First-principles data

amorphous Si38Se62 by r²SCAN (remark: a learned potential made the glass) => ε_s 6.02
amorphous (SnO2)0.78(In2O3)0.189(Ga2O3)0.03 by r2SCAN with HSE06's shift (remark: a learned potential made the glass) => n(633 nm) 2.085
amorphous (GeO2)0.667(Ta2O5)0.333 by r2SCAN+rVV10 (remark: a learned potential made the glass) => dens. 5.813 g/cm³, elastic modulus 75.6 GPa, average cation CN 4.86, bond length (mean) 1.867 Å, E_form -2.41 eV/atom
amorphous (ZrO2)0.42(HfO2)0.35(SiO2)0.23 by r²SCAN (remark: a learned potential made the glass) => ε_s 16.1